With DFT (PBE), we obtain for a (11-20) film of NbN (with a thickness of about 8 Å) a work function of 3.9 eV.